DFT results

| crystal | space group | case | functional | remark | electron affinity [eV] |
|---|---|---|---|---|---|
| ScRhTe(111) surface | #216 | Te termination above Rh, from the bulk band edges | DFT (r2SCAN) | - | 4.12 |
| monoclinic YNbO4(11-1) surface | - | O termination above Y, from the bulk band edges | hybrid DFT (HSE06) | - | 1.41 |
| Sr3YCoO6 | R-3c | (11-20) surface, ending in 2 Sr over 2 O, from the bulk band edges | hybrid DFT (HSE06) | - | -0.09 |
| La3CoAlS7(10-10) surface | #173 | a half-occupied layer of Co termination above S, from the bulk band edges | DFT (r2SCAN) | - | 4.63 |
| AgMgNiF6(001) surface | #15 | Ag termination above 3 F, from the bulk band edges | hybrid DFT (HSE06) | - | 5.65 |
| ordered Mg0.5Zn0.5O(10-10) surface | #156 | ZnO termination above MgO, from the bulk band edges | hybrid DFT (HSE06) | - | 3.80 |
| Dy2CdS4 | Fd-3m | (111) surface, ending in half a plane of Dy over Cd, from the bulk band edges | r²SCAN+rVV10 | 4f levels left out | 3.51 |
| Cd3Tl2Sb3 | C2/m | (100) surface, ending in TlSb over Tl, from the bulk band edges | hybrid DFT (HSE06) | - | 3.68 |